crystal & system & theory & remark & quadrupole coupling C_Q of ⁶⁷Zn [MHz] \\
\hline
InGaZnO₄ in the amorphous phase & Zn atom (bonded to 3 O; 3.46 Å from the defect) at an O vacancy (charge +2; the missing O was bonded to 2 Ga and 1 Zn; nearest metals Ga at 2.3 Å, Zn at 2.4 Å, Ga at 2.4 Å, Ga at 3.1 Å and In at 3.5 Å) & HSE06 on r2SCAN geometries & such values missed their lab check; a learned potential made the glass & 51.4 \\